## cadmium(II) telluride [F-43m], compressed along the [100] axis, cell otherwise free to relax
r2SCAN results
compressive load per unit instantaneous area at 0.8% axial shortening: 0.19 GPa
compressive load per unit instantaneous area at 2% axial shortening: 0.45 GPa
compressive load per unit instantaneous area at 4% axial shortening: 0.84 GPa
compressive load per unit instantaneous area at 6% axial shortening: 1.18 GPa
compressive load per unit instantaneous area at 8% axial shortening: 1.47 GPa
compressive load per unit instantaneous area at 10% axial shortening: 1.71 GPa

## carborundum [F-43m], compressed along the [111] axis, cell otherwise free to relax
RPBE results
compressive load per unit instantaneous area at 24% axial shortening: 115.8 GPa
compressive load per unit instantaneous area at 26% axial shortening: 113.7 GPa
compressive load per unit instantaneous area at 28% axial shortening: 95.0 GPa

## zinc(II) oxide [P63mc], wurtzite, uniaxial compression along [2-1-10], all other stress components relaxed
r2SCAN results
compressive load per unit instantaneous area at 12% axial shortening: 17.8 GPa